compound & case & method & remark & out-of-plane polarization ratio P$_{mid}$-film/P$_{bulk}$ [%] \\
\hline
P4mm PbTiO$_3$(001) slab between two RuO$_2$-terminated SrRuO$_3$(001) electrodes held at the same potential & 17 cation planes thick, ending in PbO, cubic perovskite SrRuO3 strained to fit the film, abrupt single-domain model, with La in place of all the outermost cations at its top interface, polarized away from the top interface & r²SCAN+rVV10 & not checked against measurements; carriers spilled into the film in r2SCAN+rVV10, so barriers and fields reflect a pinned band edge, not the interface & 87 \\